DFT results

r2SCAN ΔSCF on r2SCAN+rVV10 geometries gives a surface Al atom (bonded to 5 O, and to O of the adsorbate; 1.9 Å below the adsorbate-free surface's top heavy atom) beside intact adsorbed acetylacetone (enol) on a-Al2O3 functionalized with OH at 7.2 groups/nm² (coverage 0.90 per nm²) (remark: one small patch, and a learned potential made the glass; the surface is metastable, as it has a lower form) an Al 2p3/2 binding energy shift relative to the substrate peak of 0.76 eV, an initial-state term of ΔE_B(Al 2p3/2) relative to the substrate line of 0.64 eV and a screening component of the substrate-referenced aluminum 2p3/2 binding-energy shift of 0.12 eV.
RPBE ΔSCF on r2SCAN+rVV10 geometries gives a surface Al atom (bonded to 6 Ni and 3 Al, and to Cl of the adsorbate; 0.1 Å above the adsorbate-free surface's top heavy atom; one of 4 alike) beside intact adsorbed SnCl4 on bare NiAl(110) (coverage 1.08 per nm²) (remark: its lab check passed, but had no case like this; partly dissociated, with a bond stretched by over 18%; at best metastable, as a reacted form is lower) an Al 2p3/2 binding energy shift relative to the substrate peak of 0.32 eV.